crystal & system & theory & remark & carbon 1s ionisation energy referred to the adsorbate-free surface's vacuum level after calibration against a single measured line [eV] \\
\hline
dried non-crystalline SiO$_2$ with strained, surface-exposed Si and free OH at an areal density of 1.4 nm⁻² & C atom (in C4H10O3P; bonded to 2 H and 2 C; C-C 1.52 Å) of reacted BuPO3H2 (split into C4H10O3P (on Si) and H (on O)), adsorbate coverage of 0.69 per nm² & HSE06 ΔSCF on r2SCAN+rVV10 geometries & its lab check passed, but had no case like this; one small patch, and a learned potential made the glass; the surface is metastable, as it has a lower form; other products may be lower & 290.75 \\